Calculated properties

At the GGA-PBEsol level, the Ru2PtNiAl4(110) surface [P4/mmm] (10.6-Å-thick slab) shows a specific surface energy of 2.1 J/m2.
According to GGA-PBEsol, CaMgS2O8 [P-3m1] has a GH of 39.33 GPa, a Young's modulus E in the Hill approximation of 101.3 GPa, an elastic stiffness constant C11 of 164.9 GPa, an elastic stiffness constant C12 of 74.64 GPa, an elastic stiffness constant C13 of 41.24 GPa and an elastic stiffness constant C33 of 104.8 GPa.
At the MACE-MPA-0 (machine-learned potential) level, HfNb2IrO8 [Cmmm] (remark: without LO-TO splitting) shows a highest-frequency Γ mode without LO–TO splitting of 666 cm-1.
At the HSEsol level, a neutral Rh-on-Mg antisite in MgRh2Si [P4/mmm] (32-atom cell) (remark: doubtful: a missing or small moment may come from starting with too little spin, or none) shows a density of states within about 0.4 eV of the Fermi energy of 0.277 states/eV per atom.
According to r2SCAN+D3(BJ), a P-for-Se substitution (P_Se) (site 5 of 5) in ordered GaTe0.375Se0.625 [P3m1] (6.67% P substitution) (remark: doubtful: the moment doesn't fit the electron count, so bands are partly filled on this k-mesh) has a M_tot per cell of 0.582 μ_B and a max. atomic spin moment ms of 0.091 μ_B.
According to r²SCAN, PdNiSn [P21/m] has a density of states within about 0.2 eV of the Fermi energy of 0.374 states/eV per atom.
At the LC-ωPBE level, Ba4BO7 [P1] (mid pair) shows a computed HOMO-LUMO gap of 4.969 eV.
According to GGA-PBEsol, Re substituting for Mo in A15 Mo3Al [Pm-3n] (1 in 24) has a density of states within about 0.4 eV of the Fermi energy of 0.453 states/eV per atom.
At the mBEEF level, a Ga-for-Sn substitution (Ga_Sn) in CdSnPSb [I212121] (site fraction 1/8) shows a computed HOMO-LUMO gap of 0.000 eV.
At the vdW-DF3-opt2 level, MgPd3Au3 [P63/m] shows a density of states within about 0.4 eV of the Fermi energy of 0.340 states/eV per atom.
According to GGA-PBEsol, Ti5Cu3 [Im-3m] has an enthalpy of formation of 0.0 eV per atom.
At the SOGGA level, the Hf6GaP2(10-10) surface [P-62m] (18.5-Å-thick slab) shows a density of states within about 0.2 eV of the Fermi energy of 0.665 states/eV per atom.
At the GGA-PBEsol level, RuCo2Ni2Al5 [P4mm] shows a lattice parameter a of 2.910 angstrom, a unit-cell parameter c of 14.03 angstrom, a ρ of 6.586 g cm⁻³, an average nearest-neighbor distance ⟨dNN⟩ of 2.479 angstrom and a minimum atomic pair distance r_min of 2.449 angstrom.
According to HSE, a neutral As vacancy (next to 2 La and 4 Y) in LaY3As4 [Cmmm] (48-atom cell) has a density of states within about 0.4 eV of the Fermi energy of 0.141 states/eV per atom.
At the r²SCAN level, the neutral S vacancy (V_S) in strontium disulfide [C2/c] (24-atom simulation cell) shows an avg. 1NN radial relaxation around the defect (+ outward, − inward) of -0.367 angstrom and a largest atomic shift in the host crystal of 0.375 angstrom.
At the GGA-PBEsol level, InAl2GaAs2Sb2 [Cm] shows an enthalpy of formation of -0.2 eV per atom.